Computed values

Ti8In2C3N3 (P-3m1)
functional: r²SCAN
formation energy: -1.27 eV per atom

HfTa2NbN4 (P3m1), (11-20) surface, 6.0 Å film
functional: mBEEF
remark: doubtful: it includes the strain energy of another functional's geometry
surface energy: 2.34 J/m²

ordered LaIr2Sb0.5As1.5 (P-4m2)
functional: GGA-PBEsol
density of states within about 0.4 eV of the Fermi level: 0.504 states/eV per atom

A15 Ta3Au, Mn on the Au site, 1 of 8 replaced
functional: HSE12s
density of states within about 0.4 eV of the Fermi level: 0.828 states/eV per atom

(110)-oriented TiNb2Cu surface (P4mm), 6.9 Å slab
functional: r²SCAN+rVV10
work function: 4.46 eV

(001)-oriented CrAsSe surface (P213), 12.1 Å slab
functional: r²SCAN
net magnetic moment: 1.00 μB per atom

(110)-oriented Ca3Mg4La surface (P4/mmm), 8.3 Å slab
functional: r²SCAN
calculated band gap: 0.00 eV

C14 Laves phase NbCo2, Hf on the Nb site, 1 of 12 replaced
functional: GGA-PBEsol
substitution energy: -0.54 eV

Ti2Mo5CrN8 (P3m1)
functional: HSE
largest spin moment on one atom: 2.419 μB

ordered In0.25Ga0.75P0.5As0.5 (R3m), neutral antisite As on the P sublattice (site 3 of 4), supercell size: 48 atoms
functional: r²SCAN+D4
calculated widest gap near the Fermi level: 0.651 eV
calculated gap between filled and empty levels: 0.651 eV

(010)-oriented MgNi5 surface (Cmmm), 10.7 Å slab
functional: HSE
calculated band gap: 0.00 eV

Hf3RuCu2 (P4/mmm), neutral Hf vacancy (next to 8 Cu), 24-atom cell, from the pure elements
functional: GGA-PBEsol
formation energy: 2.35 eV

CaMg3C6 (Pm)
functional: GLLB-SC
mean electron effective mass: 0.65 electron masses

LaY5Sb3As3 (Cm)
functional: HSE
remark: doubtful: it includes the strain energy of another functional's geometry
formation energy: -1.58 eV per atom

IrAgCu2Al4 (P3m1), neutral antisite Al on the Ir sublattice, 32-atom supercell, elemental reference states
functional: PET-OMAD-S (machine-learned potential)
formation energy: 2.96 eV

(100)-oriented BaRhPdSb2 surface (P4/nmm), 7.0 Å slab
functional: HSE
calculated band gap: 0.00 eV

Pd2CuAl (I4/mmm), Fe substituting for Pd, 25% Fe
functional: GGA-PBEsol
lattice constant a: 3.951 Å
lattice constant c: 6.699 Å
mean distance from the doped site to its 12 nearest neighbours: 2.646 Å
change in volume per atom: -2.441 %

(010)-oriented SrPtZn surface (Pnma), 8.9 Å slab
functional: AM05
surface energy: 1.08 J/m²

Y2Ti2Ga2B (C2/m)
functional: r²SCAN
calculated band gap: 0.00 eV

TaVGe (P-62m)
functional: HSE
density of states within about 0.4 eV of the Fermi level: 0.171 states/eV per atom
spin polarisation near the Fermi level: -15.88 %
largest spin moment on one atom: 1.684 μB

L10 TiAl
functional: vdW-DF2
density of states within about 0.4 eV of the Fermi level: 0.899 states/eV per atom

MoFeRh14 (P4/mmm)
functional: r²SCAN
remark: doubtful
lattice constant a: 5.387 Å
lattice constant c: 7.586 Å

HfIrRhNi (Pmmm), neutral antisite Ni on the Ir sublattice, 32-atom supercell, elemental reference states
functional: optB88-vdW
remark: doubtful: it includes the strain energy of another functional's geometry
formation energy: 0.26 eV

Fr4HgP2 (C2/m)
functional: B3LYP
calculated band gap: 1.21 eV

(100)-oriented Cs4TeHI surface (I4mm), 14.1 Å slab
functional: PET-OMat-S (machine-learned potential)
surface energy: 0.14 J/m²

ScHfPd6 (P4/mmm), Cu on the Pd site (next to 8 Pd and 4 Sc), 1 of 24 replaced
functional: r²SCAN
remark: doubtful
density of states within about 0.4 eV of the Fermi level: 0.178 states/eV per atom

ordered Hf0.5Ti0.5N (P63/mmc), neutral N self-interstitial, supercell size: 32 atoms
functional: rev-vdW-DF2
density of states within about 0.4 eV of the Fermi level: 0.179 states/eV per atom

Y6Te3Se2 (C2/m), P on the Se site, 1 of 6 replaced
functional: GGA-PBEsol
density of states within about 0.4 eV of the Fermi level: 0.606 states/eV per atom

(0001)-oriented Ni3AuSb8 surface (R-3), 3.6 Å slab
functional: PBEsol+DMFT
largest lasting moment of a d shell in the paramagnet: 0.031 μB
largest instantaneous moment of a d shell: 0.953 μB
mass enhancement of the quasiparticles: 1.055

ordered Sn0.375Ge0.625S0.375Te0.625 (Pm), Sb on the Te site (site 2 of 5), doped with 10% antimony
functional: HSE
calculated gap between filled and empty levels: 0.000 eV

ordered PtSe1.6Te0.4 (P3m1)
functional: r²SCAN
density of states within about 0.4 eV of the Fermi level: 0.303 states/eV per atom

Sr2Pd4P3 (I-4m2), Te on the P site (4-fold site), 1 of 15 replaced
functional: HSE
density of states within about 0.4 eV of the Fermi level: 0.269 states/eV per atom